First-principles data

compound; symmetry; system; functional; result
(110)-oriented CdO surface; I4/m; 12.8 Å film; hybrid DFT (HSE06); E_vac − E_VBM 6.18 eV
Co3Ni3Pd; R3; -; BEEF-vdW; "DOS within ~0.4 eV of E_F 1.160 states/eV per atom; spin polarization P close to the Fermi level -70.71 %; maximum atom-resolved spin moment 1.747 μ_B"
(100)-oriented Mo3Si4Ti2 surface; P21/c; 12.3 Å film; DFT-PBEsol; DOS within ~0.2 eV of E_F 0.735 states/eV per atom
Cu2GeS3; Fdd2; Se on the S site (Se_S) (site 1 of 3), 1 in 12; DFT-PBEsol; computed energy separation between the highest filled and lowest empty states 0.031 eV
(101)-oriented Al3Ni2Ru surface; P4/mmm; 11.2 Å film; BLYP; WF 3.75 eV
CoGa2Ni5; I4/mmm; -; SevenNet-l3i5 (machine-learned potential); "polycrystalline shear wave velocity 2.776 km/s; Debye temperature derived from elastic moduli 411.4 K"
AgCl2CoCs2I4; C2/m; -; DFT (r2SCAN); atomic volume 36.6 Å3/atom
(110)-oriented AgMgPdZr surface; F-43m; 9.3 Å film; DFT (r2SCAN); DOS within ~0.2 eV of E_F 0.617 states/eV per atom